Relaxed structures from a DFT study of Cd on Ga's site at the Sb core of the 30° Shockley partial in GaSb (F-43m)

They can include metastable forms and reference structures, such as a clean host or a free molecule. Learned potentials proposed many of the starting structures, and made any amorphous part.

The defect in the dipole's cell (CdGa287Sb288, charge +1), relaxed in r2SCAN:
576
Lattice="23.1983 -21.2788 1.0439 21.9976 21.2788 -0.9209 0 0 17.3492" pbc="T T T"
Sb 13.515 10.192 -0.396
Ga 16.04 11.058 -0.256
Ga 31.075 11.068 -0.313
Sb 18.598 6.635 -0.202
Sb 26.126 6.624 -0.168
Ga 21.107 7.507 -0.17
Ga 28.622 7.504 -0.223
Sb 21.081 10.167 -0.184
Sb 28.59 10.156 -0.23
Ga 23.587 11.045 -0.179
Sb 16.069 13.723 -0.224
Ga 18.591 14.597 -0.153
Ga 26.089 14.589 -0.172
Sb 23.703 3.084 -0.079
Ga 18.652 3.975 -0.129
Ga 26.197 3.97 -0.106
Sb 23.59 13.704 -0.141
Sb 26.121 17.246 -0.091
Sb 18.659 17.257 -0.059
Ga 16.462 0.424 0.027
Ga 21.18 18.154 -0.036
Sb 14.046 -0.502 0.109
Sb 21.338 -0.45 0.077
Ga 23.827 0.43 0.055
Ga 14.047 -3.138 0.291
Ga 29.068 -3.094 0.266
Sb 31.692 -7.497 0.433
Sb 34.228 -3.876 0.434
Ga 11.612 -6.815 0.505
Ga 34.211 -6.563 0.533
Sb 11.63 -4.204 0.513
Sb 9.079 -7.58 0.64
Ga 6.609 -3.121 0.77
Ga 36.772 -3.039 0.927
Sb 6.63 -0.443 0.917
Ga 4.199 0.484 1.034
Sb 44.597 -0.457 1.181
Ga 42.121 0.445 1.252
Sb 4.566 3.122 1.3
Sb 36.937 -0.395 1.416
Ga 7.129 3.983 1.374
Sb 7.183 6.649 1.477
Ga 37.319 4.055 1.625
Sb 37.358 6.693 1.666
Ga 9.717 7.51 1.686
Ga 12.255 11.099 1.749
Sb 12.319 3.165 1.774
Sb 34.834 3.217 1.829
Ga 32.362 7.566 1.801
Sb 32.341 10.204 1.827
Ga 14.832 4.008 1.926
Sb 29.886 6.635 1.936
Sb 14.822 6.665 1.853
Sb 17.314 10.191 1.928
Ga 27.332 11.029 1.946
Sb 10.342 -0.687 2.033
Ga 29.948 3.98 2.006
Sb 22.364 6.621 2.009
Ga 17.332 7.534 1.95
Ga 24.866 7.499 2.001
Sb 24.833 10.153 1.987
Ga 19.827 11.06 1.982
Sb 19.841 13.719 2.021
Sb 27.32 13.679 1.979
Ga 22.35 14.599 2.038
Sb 32.523 -0.436 2.131
Sb 19.93 3.087 2.063
Sb 27.462 3.089 2.065
Ga 22.431 3.965 2.076
Sb 22.404 17.258 2.13
Ga 24.91 18.154 2.104
Sb 25.134 -0.453 2.212
Ga 20.078 0.434 2.244
Ga 27.625 0.435 2.169
Ga 22.767 -17.266 2.346
Sb 17.589 -0.447 2.292
Sb 20.265 -18.168 2.386
Sb 22.839 -14.61 2.435
Ga 25.35 -13.725 2.442
Ga 22.834 -6.641 2.444
Sb 22.771 -3.985 2.374
Ga 17.745 -3.101 2.402
Ga 25.274 -3.107 2.377
Cd 12.813 0.512 2.353
Ga 17.853 -13.711 2.501
Sb 17.859 -11.061 2.528
Sb 25.374 -11.065 2.476
Ga 20.356 -10.177 2.479
Ga 27.889 -10.185 2.52
Sb 20.332 -7.522 2.462
Sb 27.881 -7.525 2.495
Ga 15.314 -6.651 2.543
Sb 15.261 -3.999 2.492
Sb 30.354 -3.976 2.478
Ga 32.864 -3.053 2.531
Ga 30.395 -6.636 2.576
Ga 10.306 -3.257 2.608
Sb 32.939 -11.088 2.682
Ga 12.851 -10.217 2.665
Sb 12.834 -7.577 2.697
Sb 35.476 -7.499 2.737
Ga 34.811 0.705 2.668
Ga 7.813 -6.726 2.825
Sb 7.825 -4.091 2.886
Ga 38.008 -6.655 2.978
Ga 8.102 0.416 2.98
Sb 38.065 -3.992 3.071
Ga 40.611 -3.128 3.16
Sb 3.051 -0.456 3.215
Ga 0.578 0.455 3.287
Sb 40.889 -0.473 3.404
Ga 38.42 0.393 3.516
Sb 8.432 3.046 3.52
Sb 38.541 3.084 3.739
Ga 10.993 3.917 3.893
Sb 10.98 6.603 3.901
Ga 36.114 7.559 3.853
Sb 13.514 10.184 3.947
Ga 33.629 4.17 3.989
Sb 33.591 6.777 3.982
Ga 13.508 7.503 3.996
Ga 31.093 11.055 4.022
Sb 16.122 3.075 4.139
Sb 18.589 6.624 4.134
Ga 28.632 7.516 4.11
Sb 28.595 10.167 4.105
Ga 16.035 11.062 4.085
Sb 16.057 13.73 4.119
Sb 31.21 3.091 4.158
Ga 18.636 3.961 4.207
Ga 26.2 3.969 4.228
Sb 26.136 6.625 4.166
Ga 21.099 7.503 4.17
Sb 21.08 10.164 4.152
Ga 23.586 11.046 4.159
Sb 23.599 13.707 4.195
Ga 18.58 14.597 4.193
Ga 26.103 14.593 4.166
Sb 26.154 17.253 4.245
Ga 31.28 0.409 4.31
Sb 23.708 3.086 4.253
Sb 18.639 17.257 4.293
Ga 21.157 18.152 4.31
Sb 28.809 -0.453 4.392
Sb 21.392 -0.45 4.396
Ga 23.878 0.433 4.372
Sb 24.001 -18.16 4.511
Ga 26.524 -17.261 4.52
Ga 21.508 -3.104 4.533
Ga 16.294 0.423 4.466
Ga 19.022 -17.273 4.571
Sb 26.601 -14.603 4.615
Ga 21.588 -13.724 4.611
Sb 21.605 -11.066 4.645
Ga 24.111 -10.183 4.641
Sb 24.093 -7.525 4.622
Ga 19.077 -6.645 4.633
Ga 26.603 -6.649 4.649
Sb 19.016 -3.992 4.565
Sb 26.546 -3.993 4.568
Ga 29.053 -3.099 4.61
Sb 19.089 -14.616 4.651
Ga 29.126 -13.724 4.678
Sb 29.16 -11.058 4.703
Ga 16.608 -10.183 4.706
Sb 16.584 -7.535 4.695
Ga 14.03 -3.152 4.696
Sb 13.838 -0.537 4.668
Sb 14.121 -11.087 4.8
Ga 31.683 -10.171 4.824
Sb 31.698 -7.495 4.769
Sb 34.247 -3.879 4.767
Ga 11.547 -6.643 4.85
Ga 34.219 -6.564 4.867
Sb 11.522 -3.978 4.851
Sb 9.072 -7.577 4.976
Ga 6.666 -3.147 5.1
Ga 36.815 -3.082 5.244
Sb 6.907 -0.48 5.207
Ga 34.898 0.699 5.181
Ga 4.415 0.454 5.339
Sb 44.509 -0.458 5.554
Ga 42.03 0.448 5.64
Sb 4.598 3.113 5.628
Sb 37.182 -0.465 5.7
Ga 7.147 3.977 5.676
Sb 7.193 6.645 5.802
Ga 37.345 4.059 5.92
Sb 37.368 6.696 5.999
Ga 9.718 7.522 6.026
Sb 34.875 3.197 6.08
Ga 12.254 11.102 6.088
Sb 12.316 3.006 6.163
Sb 14.79 6.613 6.195
Ga 32.355 7.573 6.186
Sb 32.34 10.208 6.186
Ga 14.835 3.941 6.279
Ga 29.939 3.984 6.305
Sb 22.371 6.625 6.344
Sb 29.879 6.639 6.275
Ga 17.31 7.5 6.286
Ga 24.873 7.502 6.333
Sb 17.302 10.166 6.262
Sb 24.838 10.157 6.323
Ga 19.818 11.043 6.317
Ga 27.337 11.033 6.285
Sb 27.326 13.684 6.323
Sb 32.747 -0.38 6.412
Sb 19.939 3.089 6.394
Sb 27.455 3.089 6.405
Ga 22.438 3.969 6.41
Sb 19.84 13.704 6.354
Ga 22.35 14.593 6.37
Ga 24.916 18.156 6.429
Sb 22.41 17.253 6.456
Sb 17.675 -0.458 6.578
Sb 25.097 -0.456 6.577
Ga 20.144 0.439 6.553
Ga 27.575 0.435 6.55
Sb 20.25 -18.167 6.729
Ga 22.757 -17.265 6.688
Sb 22.769 -3.988 6.716
Ga 17.761 -3.113 6.731
Ga 25.27 -3.109 6.717
Sb 22.833 -14.608 6.774
Ga 17.859 -13.707 6.832
Ga 25.344 -13.717 6.781
Sb 25.375 -11.058 6.813
Ga 20.357 -10.177 6.819
Sb 20.33 -7.523 6.805
Sb 27.891 -7.515 6.831
Ga 22.831 -6.643 6.786
Sb 15.291 -4.048 6.834
Sb 30.378 -3.954 6.809
Ga 12.604 0.407 6.812
Sb 17.86 -11.058 6.867
Ga 27.892 -10.177 6.86
Ga 15.332 -6.691 6.882
Ga 30.409 -6.62 6.909
Ga 32.893 -3.016 6.852
Sb 32.938 -11.081 7.024
Ga 12.85 -10.224 6.968
Sb 12.839 -7.586 6.961
Sb 35.471 -7.497 7.08
Ga 10.316 -3.259 7.134
Ga 7.821 -6.722 7.168
Ga 37.999 -6.65 7.33
Sb 7.822 -4.083 7.258
Sb 38.044 -3.985 7.439
Ga 40.585 -3.116 7.513
Sb 3.103 -0.451 7.479
Ga 7.95 0.474 7.49
Ga 0.629 0.458 7.566
Sb 10.305 -0.668 7.761
Sb 40.765 -0.452 7.802
Sb 8.396 3.09 7.876
Ga 38.277 0.481 7.953
Sb 38.511 3.14 8.091
Sb 10.981 6.58 8.226
Ga 36.112 7.563 8.187
Ga 10.986 3.889 8.25
Ga 33.644 4.008 8.302
Sb 33.627 6.664 8.309
Ga 13.505 7.498 8.335
Sb 13.513 10.178 8.281
Sb 28.591 10.157 8.444
Ga 16.037 11.049 8.42
Ga 31.076 11.067 8.362
Sb 16.163 3.082 8.487
Sb 31.177 3.12 8.485
Ga 18.665 3.976 8.543
Sb 18.598 6.634 8.47
Sb 26.127 6.625 8.506
Ga 21.107 7.508 8.506
Ga 28.623 7.504 8.451
Sb 21.081 10.166 8.491
Ga 23.587 11.045 8.496
Sb 16.067 13.716 8.451
Sb 23.591 13.704 8.534
Ga 18.588 14.593 8.523
Ga 26.092 14.589 8.504
Ga 31.408 0.478 8.555
Sb 23.705 3.085 8.593
Ga 26.199 3.971 8.568
Sb 26.122 17.246 8.585
Sb 18.657 17.254 8.616
Ga 21.178 18.153 8.64
Sb 28.916 -0.443 8.687
Ga 16.47 0.444 8.741
Ga 23.84 0.431 8.733
Sb 24.012 -18.159 8.839
Ga 26.535 -17.263 8.845
Sb 21.356 -0.452 8.759
Ga 19.018 -17.271 8.915
Sb 26.604 -14.606 8.943
Sb 19.011 -3.992 8.91
Sb 26.558 -3.984 8.902
Ga 21.503 -3.106 8.875
Ga 29.068 -3.093 8.939
Sb 14.028 -0.484 8.875
Sb 19.084 -14.614 8.991
Ga 21.585 -13.725 8.95
Ga 29.131 -13.735 9.007
Sb 21.609 -11.067 8.982
Sb 29.16 -11.066 9.038
Ga 24.115 -10.181 8.979
Sb 16.578 -7.551 9.048
Sb 24.102 -7.523 8.958
Ga 19.068 -6.648 8.975
Ga 26.612 -6.642 8.983
Ga 14.045 -3.149 8.994
Sb 14.099 -11.068 9.138
Ga 16.601 -10.199 9.051
Sb 31.691 -7.494 9.11
Sb 34.227 -3.876 9.108
Ga 31.68 -10.171 9.164
Ga 11.614 -6.826 9.179
Ga 34.21 -6.563 9.209
Sb 11.63 -4.213 9.186
Sb 9.08 -7.58 9.313
Ga 6.612 -3.128 9.443
Ga 36.771 -3.039 9.602
Sb 6.655 -0.45 9.602
Ga 4.218 0.481 9.717
Sb 44.594 -0.458 9.856
Ga 42.119 0.446 9.927
Sb 4.57 3.123 9.976
Ga 7.129 3.988 10.041
Sb 36.935 -0.395 10.09
Sb 7.181 6.651 10.15
Ga 37.318 4.054 10.3
Sb 37.358 6.691 10.34
Ga 9.72 7.498 10.36
Ga 12.254 11.096 10.423
Sb 12.355 3.042 10.498
Sb 34.834 3.216 10.504
Sb 14.805 6.631 10.53
Ga 32.363 7.565 10.476
Sb 32.343 10.204 10.502
Ga 14.862 3.968 10.617
Sb 29.888 6.636 10.61
Ga 17.322 7.511 10.625
Sb 17.306 10.173 10.602
Ga 27.339 11.038 10.621
Sb 10.369 -0.675 10.688
Sb 19.938 3.09 10.738
Sb 27.463 3.09 10.739
Ga 29.949 3.98 10.68
Sb 22.369 6.625 10.684
Ga 24.87 7.503 10.676
Sb 24.839 10.159 10.662
Ga 19.82 11.05 10.656
Sb 19.837 13.711 10.696
Sb 27.332 13.69 10.654
Ga 22.347 14.595 10.713
Sb 32.521 -0.435 10.806
Ga 27.634 0.436 10.843
Ga 22.44 3.968 10.75
Sb 22.402 17.254 10.804
Ga 24.909 18.152 10.78
Sb 25.146 -0.454 10.886
Ga 20.101 0.439 10.922
Ga 22.767 -17.266 11.021
Sb 22.779 -3.989 11.049
Sb 17.615 -0.451 10.972
Ga 12.738 0.438 10.965
Sb 20.264 -18.168 11.06
Sb 22.837 -14.61 11.109
Ga 25.348 -13.724 11.116
Sb 20.339 -7.527 11.137
Ga 22.839 -6.644 11.119
Ga 17.758 -3.106 11.078
Ga 25.28 -3.107 11.052
Ga 17.855 -13.718 11.175
Sb 17.863 -11.071 11.204
Sb 25.372 -11.065 11.15
Ga 20.359 -10.181 11.153
Ga 27.887 -10.185 11.194
Sb 27.88 -7.524 11.169
Ga 15.32 -6.667 11.221
Ga 30.392 -6.63 11.249
Sb 15.277 -4.013 11.171
Sb 30.353 -3.972 11.152
Ga 32.863 -3.052 11.205
Ga 12.853 -10.222 11.34
Ga 10.343 -3.264 11.295
Ga 34.81 0.705 11.343
Sb 32.94 -11.097 11.356
Sb 12.838 -7.581 11.372
Sb 35.475 -7.502 11.411
Ga 7.828 -6.712 11.5
Sb 7.843 -4.069 11.56
Ga 38.006 -6.657 11.652
Sb 38.064 -3.993 11.745
Ga 8.11 0.454 11.667
Ga 40.61 -3.129 11.835
Sb 3.05 -0.457 11.889
Ga 0.577 0.456 11.959
Sb 40.885 -0.474 12.078
Ga 38.418 0.393 12.19
Sb 8.433 3.071 12.2
Sb 38.54 3.084 12.414
Ga 36.114 7.557 12.528
Ga 11.005 3.881 12.599
Sb 10.99 6.576 12.563
Sb 13.513 10.179 12.62
Ga 33.629 4.17 12.664
Sb 33.592 6.776 12.657
Ga 13.511 7.497 12.674
Ga 31.094 11.057 12.696
Sb 16.145 3.087 12.833
Sb 31.21 3.091 12.834
Sb 18.592 6.627 12.811
Sb 26.139 6.627 12.841
Ga 21.102 7.505 12.845
Ga 28.634 7.518 12.784
Sb 21.082 10.165 12.827
Sb 28.598 10.169 12.78
Ga 23.589 11.048 12.833
Ga 16.034 11.057 12.759
Sb 16.057 13.726 12.793
Ga 26.107 14.595 12.84
Sb 23.712 3.088 12.929
Ga 18.659 3.967 12.888
Ga 26.203 3.971 12.903
Sb 23.602 13.708 12.869
Ga 18.579 14.594 12.866
Sb 26.159 17.256 12.918
Ga 23.893 0.436 13.045
Ga 31.281 0.41 12.987
Sb 18.638 17.255 12.967
Ga 21.156 18.151 12.984
Sb 21.413 -0.452 13.066
Sb 28.811 -0.452 13.069
Ga 16.289 0.439 13.109
Sb 24.001 -18.16 13.185
Ga 19.022 -17.275 13.246
Ga 26.523 -17.26 13.195
Sb 19.025 -3.996 13.241
Sb 26.548 -3.993 13.245
Ga 21.516 -3.107 13.207
Sb 13.784 -0.474 13.233
Sb 19.089 -14.618 13.328
Sb 26.598 -14.602 13.288
Ga 21.588 -13.725 13.286
Sb 21.606 -11.067 13.321
Ga 24.112 -10.184 13.316
Sb 24.095 -7.527 13.299
Ga 19.084 -6.65 13.306
Ga 26.604 -6.65 13.324
Ga 14.014 -3.126 13.332
Ga 29.054 -3.097 13.286
Ga 29.122 -13.722 13.351
Sb 29.158 -11.056 13.375
Ga 16.612 -10.193 13.379
Sb 16.593 -7.547 13.367
Sb 31.697 -7.491 13.439
Sb 34.247 -3.877 13.441
Sb 14.123 -11.089 13.476
Ga 31.681 -10.166 13.491
Ga 11.552 -6.65 13.526
Ga 34.219 -6.562 13.54
Sb 11.525 -3.982 13.543
Sb 9.074 -7.574 13.652
Ga 6.673 -3.14 13.777
Ga 36.815 -3.081 13.918
Sb 6.914 -0.472 13.884
Ga 34.898 0.7 13.857
Ga 4.417 0.456 14.007
Sb 44.505 -0.459 14.224
Ga 42.028 0.448 14.312
Sb 4.596 3.115 14.302
Sb 37.182 -0.464 14.374
Ga 7.14 3.985 14.366
Sb 7.191 6.652 14.473
Ga 37.345 4.059 14.595
Sb 37.368 6.696 14.675
Ga 9.717 7.531 14.678
Sb 34.875 3.198 14.755
Ga 12.255 11.106 14.758
Sb 12.311 3.02 14.864
Sb 14.792 6.615 14.874
Sb 29.88 6.64 14.949
Ga 32.355 7.574 14.86
Sb 17.303 10.167 14.936
Sb 32.34 10.21 14.861
Ga 14.837 3.943 14.968
Ga 29.939 3.985 14.98
Sb 22.373 6.626 15.018
Ga 17.311 7.502 14.964
Ga 24.874 7.502 15.008
Sb 24.838 10.157 14.998
Ga 19.819 11.043 14.992
Ga 27.337 11.033 14.96
Sb 19.841 13.705 15.028
Sb 27.325 13.684 14.998
Ga 22.35 14.593 15.044
Sb 32.748 -0.379 15.089
Sb 19.944 3.091 15.076
Sb 27.455 3.09 15.081
Ga 22.442 3.97 15.086
Sb 22.411 17.253 15.129
Ga 24.917 18.157 15.102
Sb 17.675 -0.456 15.219
Ga 20.144 0.44 15.203
Ga 27.576 0.435 15.228
Sb 25.098 -0.456 15.255
Sb 20.249 -18.167 15.404
Ga 22.756 -17.264 15.363
Sb 22.833 -14.608 15.449
Sb 22.77 -3.988 15.393
Ga 17.757 -3.111 15.395
Ga 25.271 -3.109 15.393
Ga 17.86 -13.707 15.509
Ga 25.344 -13.716 15.456
Sb 17.86 -11.058 15.545
Sb 25.375 -11.058 15.488
Ga 20.358 -10.177 15.495
Ga 27.893 -10.177 15.535
Sb 20.331 -7.523 15.482
Sb 27.891 -7.515 15.506
Ga 15.331 -6.68 15.534
Ga 22.832 -6.644 15.462
Sb 15.284 -4.034 15.477
Sb 30.378 -3.954 15.484
Ga 32.893 -3.016 15.527
Ga 12.571 0.407 15.457
Ga 12.851 -10.223 15.642
Sb 12.841 -7.584 15.639
Ga 30.409 -6.62 15.583
Sb 32.938 -11.075 15.682
Sb 35.471 -7.494 15.751
Ga 7.819 -6.721 15.845
Ga 10.308 -3.249 15.819
Sb 7.819 -4.083 15.936
Ga 38 -6.649 16.003
Sb 38.045 -3.985 16.113
Sb 3.095 -0.45 16.144
Ga 40.586 -3.115 16.186
Ga 0.623 0.459 16.234
Ga 7.948 0.483 16.168
Sb 10.285 -0.671 16.455
Sb 40.767 -0.452 16.476
Ga 38.278 0.481 16.627
Sb 8.397 3.102 16.553
Sb 38.512 3.14 16.765
Ga 10.971 3.962 16.925
Sb 10.972 6.631 16.879
Ga 36.112 7.565 16.862
Ga 33.644 4.009 16.976
Sb 33.627 6.665 16.983
Ga 13.507 7.515 17.009
Ga 31.407 0.478 17.231
Sb 16.154 3.075 17.171
Sb 31.177 3.121 17.16
Sb 28.915 -0.444 17.365
Sb 24.011 -18.159 17.513
Ga 26.533 -17.262 17.521
Ga 21.495 -3.104 17.546
Ga 19.018 -17.269 17.591
Sb 26.605 -14.604 17.617
Ga 21.586 -13.724 17.626
Sb 24.101 -7.522 17.635
Ga 19.062 -6.642 17.647
Sb 19 -3.986 17.583
Sb 26.557 -3.984 17.579
Sb 19.084 -14.612 17.667
Ga 29.133 -13.734 17.684
Sb 21.609 -11.065 17.658
Sb 29.161 -11.065 17.713
Ga 16.597 -10.186 17.722
Ga 24.115 -10.181 17.655
Sb 16.568 -7.535 17.715
Ga 26.612 -6.642 17.659
Sb 14.098 -11.065 17.813
Ga 31.682 -10.174 17.833
